DFT results

| compound | system | method | shortest Co-Co distance within the cluster [Å] | shortest distance to a surface O atom [Å] | net Bader charge on the cluster [e] | net Hirshfeld spin moment on the cluster [μB] | adhesion energy against the free cluster frozen in this shape (positive if bound) [eV] |
|---|---|---|---|---|---|---|---|
| 6-atom Co nanocluster on the clean surface of hexagonal La2O3, (0001) orientation | lowest heaped or upright form | r2SCAN+rVV10 | 2.19 | 1.87 | 0.38 | 10.6 | 5.97 |